Computed values

crystal	space group	system	theory	remark	result
4H-SiC	P63mc	interstitial C next to interstitial N, in its lowest form at each charge	DD-r2SCAN	not checked against measurements	relaxation volume of the defect with charge +1, electron chemical potential at the VBM 18.5 Å³; V$_{rel}$ (q = +1, E$_F$ = CBM) 19.0 Å³; strain derivative of the defect formation energy, dE_f/dε, for biaxial tension in the (001) plane, q = +1, E$_F$ at the VBM -753 meV/%; dE_f/dε for uniaxial stress ∥ [100] (ε > 0 in tension, q = +1, E$_F$ = E$_{VBM}$, min. over orientations) -448 meV/%; maximum strain derivative of the defect formation energy over orientations, uniaxial tension along [100], charge state +1, Fermi level at the VBM -5 meV/%
monoclinic HfO$_2$	P2$_1$/c	substitutional Al impurity at the Hf site adjacent to a substitutional La impurity at the Hf site, energetically preferred configuration in each charge state	HSE06 hybrid DFT	not checked against measurements	relaxation volume of the defect with charge -2, electron chemical potential at the VBM 9.4 Å³; V$_{rel}$ (q = -2, E$_F$ = CBM) 9.3 Å³; strain derivative of the defect formation energy, dE_f/dε, for biaxial tension in the (001) plane, q = -2, E$_F$ at the VBM -133 meV/%; strain derivative of the defect formation energy under uniaxial tension along [100], charge state -2, Fermi level at the VBM -134 meV/%
alpha-Al$_2$O$_3$	-	substitutional Ga impurity at the Al site adjacent to a vacancy on the O sublattice, energetically preferred configuration in each charge state	r2SCAN meta-GGA	not checked against measurements	relaxation volume of the defect with charge -1, electron chemical potential at the VBM 6.1 Å³; V$_{rel}$ (q = -1, E$_F$ = CBM) -1.8 Å³
alpha-quartz SiO2	P3221	Ga on Si's site next to Sn on Si's site, in its lowest form at each charge	DD-r2SCAN	not checked against measurements	relaxation volume in charge state 0 19.9 Å³